At the HISS level, the nitrogen dangling bond backed by two silicon atoms in the vicinity of the interface between a nitrided SiO2 film and (110)-oriented silicon (at a depth of 0.2 Å in the Si from interface 2) (remark: one site in one model; shallow levels aren't counted; the defect moves or rebonds away from this site) shows a stable charge state q for E_F = E_V (Si) of 1 e and a stable charge state at the Si CBM of 0.00 e.